At the PBE level, ordered Hf0.5Zr0.5SiSe0.5S0.5 (Imm2) (remark: doubtful: it includes the strain energy of another functional's geometry) shows an E_mix (ref. Zr2Si2SeS and Hf2Si2SeS, both P4mm) of -0.469 meV/atom.